First-principles data

the reaction CH2NH2* → CH2NH* + H* on Si-terminated HfSi(210) (axes b < c < a) by harmonic transition-state theory on r2SCAN+rVV10//rev-vdW-DF2 (remark: the same calculation in rev-vdW-DF2 missed its lab check on barriers) -> log10 of the forward rate constant in s⁻¹ (200 °C) 2.5, log10 of the forward rate constant in s⁻¹ (300 °C) 4.3, log10 of the forward rate constant in s⁻¹ (400 °C) 5.6, log10 of the backward rate constant in s⁻¹ (300 °C, per site at unit coverages) 2.0
NbAs (space group I41md), unsupported (001) film with a thickness of 0.59 nm, made, 4 atomic layers thick, inequivalent surfaces, Nb-terminated top covered by an ordered oxygen overlayer at 8.3 atoms nm⁻², T = 300 K, current ∥ the less conductive in-plane ⟨100⟩ axis by RPBE on rescaled r2SCAN geometries (remark: not checked against measurements) -> ballistic conductance per width (Fermi level shifted by -0.2 eV) 3.05 G₀/nm, ballistic conductance per width (Fermi level shifted by -0.1 eV) 2.81 G₀/nm, ballistic conductance per width (Fermi level shifted by +0.1 eV) 3.07 G₀/nm, ballistic conductance per width (Fermi level shifted by +0.2 eV) 3.25 G₀/nm
m-HfO2, C interstitial defect (C_i), N↑ − N↓ equivalent to 1 μB at q = +1 and 0 μB at q = 0 by HSE06 + one-dimensional multiphonon theory (remark: near or past the s-wave limit, so it only shows fast capture; such values missed their lab check badly, and real capture can be far faster) -> direct multiphonon capture cross-section at 300 K (electron capture at charge +1) 1.4e-14 cm², direct multiphonon capture cross-section at 150 K (electron capture at charge +1) 1.9e-14 cm², direct multiphonon capture cross-section at 450 K (electron capture at charge +1) 1.3e-14 cm², direct multiphonon capture coefficient at 300 K (electron capture at charge +1) 1.3e-07 cm³/s, activation energy of the capture cross-section near 300 K (electron capture at charge +1) -0.01 eV
porous organosilicate glass (SiCOH) with a CH3:Si ratio of 2:3 (Si27C18O45H54 model), reaction Si-CH3 + H2 → Si-H + CH4 of one molecule with one Si-CH3 bond, at one 1.83 Å Si–C linkage selected for a low-energy final state, target Si bonded to 3 O and 1 C, leaving C to 3 H and 1 Si, with Si–C–X angles of 110°, 110° and 111° by r2SCAN+rVV10 (remark: barely checked against measurements; the glass is a bond-switching model; other bonds change too; probably about 0.2 eV too low, to judge by coupled cluster on molecules) -> transition-state energy (relative to the free gas and the empty glass) 2.96 eV, activation barrier (from the molecule's lowest state beside the bond) 2.68 eV
a shorted capacitor of wurtzite Ga0.67Sc0.33N (0001) between Ta-ended TaN(111) electrodes, 8 cation planes thick, ordered alloy with zigzag chains of the rarer cation, rock-salt TaN strained to fit the film, single domain, at the interface that the polarization points toward by r2SCAN+rVV10 (remark: not checked against measurements; the electrode is strained by up to 6.5%; an interface reacted; the film reconstructed here) -> areal density of contacts from the film's N to the electrode's Ta 31.7 per nm², shortest length of contacts from the film's N to the electrode's Ta 1.99 Å, mean length of contacts from the film's N to the electrode's Ta 2.17 Å, areal density of contacts from the film's Ga to the electrode's Ta 7.0 per nm², shortest length of contacts from the film's Ga to the electrode's Ta 2.87 Å, mean length of contacts from the film's Ga to the electrode's Ta 3.11 Å
*CH2CHCH2 → *CH2CHCH + *H over Mo(110) by r2SCAN+rVV10//rev-vdW-DF2 (remark: the same calculation in rev-vdW-DF2 missed its lab check) -> activation barrier from the adsorbed reactant 0.58 eV
melt-quenched amorphous InGaZnO4 (quench rate 3 K/ps), O atom (bonded to 3 In and 1 Zn at 1.99 to 2.36 Å), no defects, quench #3 by DFT (r2SCAN) (remark: such values missed their lab check; a learned potential made the glass) -> quadrupole coupling C_Q of ¹⁷O 3.18 MHz, field-gradient asymmetry η 0.07
α-cristobalite SiO2(101) with 4.9 single silanols per nm², reaction O-SiH3* + H → O-SiH2* + H2 (hydrogen abstraction by a radical; following O-H* + SiH3(NiPr2) → O-SiH3* + HNiPr2; the grafted Si is bonded to one O of the surface), 1.63 nm² cell by HSE06-D3(BJ)//r2SCAN+rVV10 (remark: not checked against measurements) -> activation barrier (from the adsorbed state) 0.03 eV, transition-state energy (relative to the separated reactants) -0.01 eV, reverse barrier (from the adsorbed products) 0.60 eV, overall barrier (largest rise from any state to a later one, desorption included) 0.09 eV
[Sb(HO2)2(OH)4]⁻ dissolved in water, octahedral, singlet, ligand bound by 2 O, protonated at O ×2; ligand, in any protonation state: peroxide by B3LYP-D4/C-PCM with 12 explicit outer waters -> mean bond length from Sb to the ligand's O 2.083 Å, mean bond length from Sb to hydroxide 2.007 Å, number of hydrogen bonds donated to the outer waters 3, number of hydrogen bonds accepted from the outer waters 8
SiOC(CH3)(CHC(CH3)(O)) on Ir(111) by rev-vdW-DF2 -> shortest bond from adsorbate O to surface Ir 2.10 Å, shortest bond from adsorbate C to surface Ir 2.17 Å, shortest bond from adsorbate Si to surface Ir 2.30 Å, longest C-C bond length within the adsorbate 1.52 Å, longest C-O bond length within the adsorbate 1.48 Å, O-Si bond length within the adsorbate 1.66 Å
(100) slab of the tetragonal P42/nmc polymorph of Hf0.5Zr0.5O2 between short-circuited W(110) capacitor plates, 8 cation planes thick, ordered alloy, clamped to the polar phase's lattice, pseudocubic indices, fourfold axis in the plane along the polar phase's long axis, bcc W strained to fit the film, abrupt single-domain model by PBEsol with a finer k-mesh on r2SCAN+rVV10 geometries (remark: not checked against measurements) -> energy relative to the same capacitor with a polar film 59 meV per formula unit
Mg–Xe pair (neutral atoms, isolated), state: lowest found, energy reference: free atoms by scalar-relativistic PBE0 (remark: not checked against measurements) -> interaction energy (1.1 Å apart) 84.47 eV, interaction energy (1.2 Å apart) 60.61 eV, interaction energy (1.3 Å apart) 44.28 eV, interaction energy (1.4 Å apart) 32.54 eV, interaction energy (1.5 Å apart) 23.90 eV, interaction energy (1.6 Å apart) 17.53 eV
In-Zn-O in the amorphous phase (In:Zn at. ratio 1:5), Zn atom (bonded to 4 O at 1.89 to 2.05 Å), no defects, quench #2 by r2SCAN with semicore states (remark: such values missed their lab check; a learned potential made the glass) -> quadrupole coupling C_Q of ⁶⁷Zn -27.9 MHz
clean Si(001)-(2×1) surface, band of the Ge-H stretch of GeH bonded to three Si (one mode per cell) at the reacting site after the step AsH3(g) → AsH2* + H* (at neighbouring atoms of two dimers in one row (bare Si and bare Ge)), supercell cross-section 2.4 nm² by rev-vdW-DF2 (remark: the product may have lower forms) -> harmonic wavenumber 1997 cm-1
elementary step CHCHC* → C2H2* + C* on the Mo/N termination of β-Mo2N(001) by RPBE//rev-vdW-DF2 (remark: not checked against measurements) -> reaction energy (each species adsorbed separately) -0.77 eV
thermal ALD of RhSi on Si-terminated MnP-type RhSi(011) (axes b < a < c) from Rh(Me-amd)(CO)2, then SiH4, doses: 10 Pa for 2 s then 100 Pa for 10 s, with 5 s purges, Me-amd: N,N'-dimethylacetamidinate by a mean-field microkinetic model on optB88-vdW//rev-vdW-DF2 (worse than guessing on published processes) (remark: this model missed its lab check; growth from the precursor alone may be false; the precursor already loosens a ligand as it lands; the model has no sink for the precursor's carbon, so any that stays limits growth; no growth of RhSi, with solid Si3N4 favoured; that may be false, as this functional puts deposition too far uphill; not yet steady) -> net Rh growth per cycle (100 °C) 0.021 atoms/nm², net Si growth per cycle (100 °C) 0.028 atoms/nm²
dissociative electron ionisation of isolated MoCl(CO)2 (products: MoCl(CO), CO⁺, 2 e⁻) by r2SCAN-D4//ωB97X-D3(BJ) (remark: not checked against measurements; a ground state's spin is unsure) -> thermochemical threshold energy at 0 K 15.36 eV
Si4O5N2 glass, one Cl2 molecule, lowest-energy solute site in one amorphous cell, centred 2.42 Å from the nearest atom of the solute-free host, minimum solute–host separation r(Cl–O) = 2.84 Å by r2SCAN+rVV10 (remark: not checked against measurements; a learned potential made the glass; for the intact gas, which may also react with the glass) -> solution energy (from the free gas, negative if bound) -0.17 eV, zero-point correction to the solution energy 0.04 eV
aqueous conversion of [Fe(C4H5NO4)(H2O)3]⁺ (octahedral, sextet, ligand bound by 1 amine N and 2 carboxyl O) to [Fe(C4H6NO4)(OH)(H2O)2]⁺ (octahedral, sextet, ligand bound by 1 amine N and 2 carboxyl O, protonated at carboxyl O), balanced by liquid water; ligand, in any protonation state: L-aspartate by LC-ωPBE-D3(BJ)/SMD//B3LYP-D4 with no outer waters (remark: not checked against measurements) -> standard Gibbs energy change at 25 °C 10.4 kJ/mol
gaseous MoCp(CO)2⁺, triplet, cation of: dicarbonyl(cyclopentadienyl)molybdenum by PBE0-D3(BJ)//ωB97X-D3(BJ) (remark: the singlet is spin-contaminated, so the true gap may differ much; a ground state's spin is unsure) -> electronic energy of the singlet relative to the triplet 0.09 eV
surface step cyclo[C(CHCH2)CHCHCHCH]* → cyclo[C(CCH2)CHCHCHCH]* + H* on the Ru/Si-terminated CsCl-type RuSi(110) surface by r2SCAN+rVV10//rev-vdW-DF2 (remark: the same calculation in rev-vdW-DF2 missed its lab check; the barrier may be too low, as DFT didn't follow the whole path) -> activation barrier from the adsorbed reactant 1.33 eV
beta-Si3N4, P incorporated on the N sublattice (PN), global-minimum configuration found for each charge state by DD-r2SCAN (remark: its two charges lie on unlike sites or axes; not checked against measurements) -> transition level above valence band (+2/0) 2.11 eV, pressure coefficient of the transition level's height above the valence band (+2/0) -4 meV/GPa, pressure coefficient of the transition level's depth below the conduction band (+2/0) 18 meV/GPa
clean (110) facet of W, reaction MoCl5 → MoCl4* + Cl* at a full inhibitor layer of p-toluidine (bound by toluidine → C7H8N* + ½ H2; 2.0 per nm²), 1.48 nm² slab cell, gas phase at 10 Pa by transition-state theory on r2SCAN+rVV10 (remark: not checked against measurements; each molecule is taken to wait as the bound ion; the adsorbed precursor is ionized, so this holds only at about one per cell; the inhibitors move aside, over an unknown barrier; with estimated vibrations) -> Arrhenius activation energy of the reaction from the adsorbed state (400 °C) 2.96 eV, log10 of the prefactor of the reaction from the adsorbed state in s⁻¹ (400 °C) 11.4, log10 of the rate constant of the reaction from the adsorbed state in s⁻¹ (400 °C) -10.8, log10 of the forward rate per site in s⁻¹, ignoring the reverse reaction (400 °C) -10.8
oxygen-vacancy–hydrogen complex near the interface of an amorphous HfO2 film on amorphous InGaZn4O7, 5.4 angstroms inside the HfO2 (amorphous) from interface 1 by DFT (r2SCAN) (remark: one site in one model; one charge is only metastable; the passivant doesn't stay bonded at the defect; the defect moves or rebonds away from this site; the same calculation in HSE06 missed its lab check) -> transition level above valence band of amorphous InGaZn4O7 (+3/+1) 2.77 eV
freestanding ZrO2 membrane with (011) faces and 8 cation layers, derived from the polar oIII polymorph (Pca2_1), polar c axis, -1.5% in-plane biaxial strain, 1 OH⁻ on the P+ face and 1 H⁺ on the P− face per 37 Å² by LDA on r2SCAN+rVV10 geometries (remark: not checked against measurements; sensitive to the arrangement of H) -> vacuum level at the polarization's positive face minus that at its negative face 0.71 eV
3C-SiC (space group F-43m), Ni incorporated on the C sublattice (NiC), defect conc. 1E20/cm³, charge 0 by r2SCAN + T-matrix and Boltzmann transport (remark: this method missed its lab check; may not be converged in the phonon mesh) -> reduction of the lattice thermal conductivity at 300 K 72 %, added thermal resistivity at 300 K 5.1 m K/kW
gaseous GeClI2, name: chlorodiiodogermyl radical by ωB97M-V//ωB97X-D3(BJ) -> I 5p share of the orbital emptied by vertical ionization 43 %, Ge 4p share of the orbital emptied by vertical ionization 24 %, Ge 4s share of the orbital emptied by vertical ionization 19 %, Cl 3p share of the orbital emptied by vertical ionization 11 %, root-mean-square radius of the orbital emptied by vertical ionization 2.3 Å
RuYB2 (space group Pnma), DFT-r2SCAN optimised structure, b_0 < a_0 < c_0 by DFT (PBEsol) -> product ρλ of resistivity and mean free path (constant mean free path, along a) 19.7 ×10⁻¹⁶ Ω m², product ρλ of resistivity and mean free path (constant mean free path, along b) 19.2 ×10⁻¹⁶ Ω m², product ρλ of resistivity and mean free path (constant mean free path, along c) 22.8 ×10⁻¹⁶ Ω m², product ρλ of resistivity and mean free path (constant mean free path, from the conductivity's mean over directions) 20.4 ×10⁻¹⁶ Ω m²
HgCa2 (space group Pnma), DFT-r2SCAN optimised structure, b_0 < a_0 < c_0 by r2SCAN + Boltzmann transport with a constant mean free path (remark: not checked against measurements) -> transverse orbital magnetoresistance Δρ/ρ (averaged over three axes, with field times mean free path at 100 T nm) 3.0 %, transverse orbital magnetoresistance Δρ/ρ (averaged over three axes, with field times mean free path at 1000 T nm) 50 %, longitudinal orbital magnetoresistance Δρ/ρ (averaged over three axes, with field times mean free path at 100 T nm) 1.9 %, longitudinal orbital magnetoresistance Δρ/ρ (averaged over three axes, with field times mean free path at 1000 T nm) 28 %
Al(CH3O)(CH3)2* dissociation to Al(CH3O)(CH3)* + CH3* on Al3Ta(110)-Al by RPBE//rev-vdW-DF2 (remark: only an estimate, as no saddle converged) -> activation barrier from the adsorbed reactant 0.09 eV, energy of the transition state relative to the gas-phase reactant -0.91 eV
gas-phase reaction SiCl3OC(CH3)(CHC(CH3)(O)) → CH3C(O)CHCCH2 + SiCl3OH by transition-state theory on r2SCAN-D4//PBE0-D3(BJ) with Lindemann falloff (remark: the same calculation in ωB97M-V missed its lab check on main-group rates) -> log10 of the rate constant in s⁻¹ (300 °C, in 100 Pa of N2) -12.1
one Mn atom on free-standing monolayer 1T-SnS2 with two S vacancies, one in each face and as close as they can be by rev-vdW-DF2 on r2SCAN+rVV10 geometries (remark: the same calculation in r2SCAN+rVV10 missed its lab check; a lower state that displaces an atom of the sheet isn't counted) -> binding energy (at its deepest site, against the free atom, positive if bound) 3.68 eV, energy relative to an adatom on the pristine sheet (at its deepest site) -0.25 eV